| Formula | Space group | Case | Functional | Remark | Result |
|---|---|---|---|---|---|
| MgNiGaO4 | Imma, orthorhombic | -0.5% (100) biaxial strain | DFT-r2SCAN | - | cell volume per atom 10 Å³ per atom |
| NbMn2Ga | Fm-3m | spins alternating (111) planes | DFT-PBEsol | - | magnetic moment per atom 0.0 μB per atom |
| BiSbOS2 | P4/nmm, tetragonal | - | r2SCAN+D3(BJ) | - | formation energy from the elements -0.8 eV atom⁻¹ |
| Y4P3Bi | Pm-3m, cubic | - | DFT-r2SCAN | - | formation energy from the elements -1.6 eV atom⁻¹ |
| Cs2TlBr3 | Immm, orthorhombic | - | PET-OMAD-S (machine-learned potential) | - | cell volume per atom 42 Å³ per atom |
| RbAu2PSe4 | I222, orthorhombic | +1.5% (001) biaxial strain | PET-MAD-S 1.6 (machine-learned potential) | - | strain energy per atom 2.006 meV/atom; average in-plane stress (tensile positive) 0.725 GPa |
| BaRhSi | P213, cubic | - | rSCAN | - | calculated electronic band gap 0.0 eV |
| SrB2O3F2 | P31m, trigonal | - | DD-RSH-CAM | - | calculated minimum direct energy gap 11.66 eV |
| RaSrBiSbO6 | F-43m, cubic | - | DFT-PBEsol | without LO-TO splitting | highest-frequency Γ mode without LO–TO splitting 701 cm-1 |
| Ag3Hg2F7 | I4/mmm, tetragonal | at 16 gigapascals | MACE-MPA-0 (machine-learned potential) | - | cell volume per atom 14 Å³ per atom |
| Sr2Ag2TiSe5 | C2/m, monoclinic | - | optPBE-vdW | doubtful: it includes the strain energy of another functional's geometry | formation energy from the elements -1.2 eV atom⁻¹ |
| TiAlMo5 | Fmm2, orthorhombic | - | r2SCAN+rVV10 | - | calculated electronic band gap 0.0 eV |
| Au2CuAgIn4Te8 | Amm2 | - | DFT-PBEsol | - | cell volume per atom 32 Å³ per atom |
| Mn2Pb | P-62m, hexagonal | - | DFT-PBEsol | - | density of states within about 0.2 eV of the Fermi energy 0.869 states/eV per atom; spin polarization near the Fermi level -64.61 %; maximum spin magnetic moment on a single atom 3.314 μ_B |
| SrCrF4 | I4/mcm, tetragonal | antiferromagnetic order between adjacent (101) planes | PBEsol+U | - | magnetic moment per atom 0.0 μB per atom |
| Rb2ScRuO6 | Fm-3m, cubic | - | DFT-PBEsol | - | density ρ 5.321 g/cm³; avg. NN distance rNN 2.103 Å; lattice parameter a 8.018 Å; ⟨d⟩ from the Rb site to its 12 NNs 2.837 Å |